| Formula | Functional | Result |
|---|---|---|
| film of Cr on Ge(111) | r²SCAN with HSE06 band edges | Schottky barrier Φn 0.558 eV; Schottky barrier Φp 0.0951 eV |
| BiOF(001) on ε-GaSe(0001) | r²SCAN+rVV10 | work of separation (WoS) 0.274 J m-2; smallest cross-interface atomic separation 3.03 Å; interface dipole barrier 0.113 eV |